r2SCAN shifted to the HSE06 gap predicts that ScTmO₂Se (space group #11) has a static index of refraction (electronic only) of 2.29, an electronic part of the relative permittivity (ε_el) of 5.22, a n at 589 nm of 2.38, an optical anisotropy Δn in the long-wavelength limit of 0.147, a Δn(589 nm) of 0.181 and an Abbe's number of 18.

r2SCAN+rVV10 shifted to the HSE06 gap predicts that C₆H₁₂N₂O₇Te (space group #2) has a static index of refraction (electronic only) of 1.72, an electronic part of the relative permittivity (ε_el) of 2.96, a n at 589 nm of 1.75, an optical anisotropy Δn in the long-wavelength limit of 0.256, a Δn(589 nm) of 0.286 and an Abbe's number of 29.

r2SCAN shifted to the HSE06 gap gives ZnNa₂Si₂S₆ (space group #9) a static index of refraction (electronic only) of 2.08, an electronic part of the relative permittivity (ε_el) of 4.33, a n at 589 nm of 2.15, an optical anisotropy Δn in the long-wavelength limit of 0.026, a Δn(589 nm) of 0.032 and an Abbe's number of 23.

r2SCAN shifted to the HSE06 gap gives WNb₂Ba₄O₁₂ (space group #160) a static index of refraction (electronic only) of 2.14, an electronic part of the relative permittivity (ε_el) of 4.56, a n at 589 nm of 2.19, an optical anisotropy Δn in the long-wavelength limit of 0.099, a Δn(589 nm) of 0.108 and an Abbe's number of 27.